First-principles data

r2SCAN ΔSCF run on diamond-cubic Ge (Fd-3m), Ga–P complex (GaGe–PGe), at the measured lattice, charge 0, atom: Ga with 1 P at 2.41 Å and 3 Ge at 2.43 to 2.44 Å, part of the defect (remark: such values missed their lab check, which had only other elements; one k-point can split like atoms by about 0.3 eV) finished: Ga 2p XPS chemical shift vs. Ga on the Ge site (q = -1) = 0.55 eV, initial-state contribution to the Ga 2p core-level shift relative to substitutional Ga on the Ge site in charge state -1 = 0.48 eV, final-state component of the Ga 2p CLS (vs. Ga_Ge with q = -1) = 0.07 eV